First-principles data

r2SCAN+rVV10 predicts that K2GaF5 (I4mm) has a calculated minimum direct energy gap of 6.31 eV.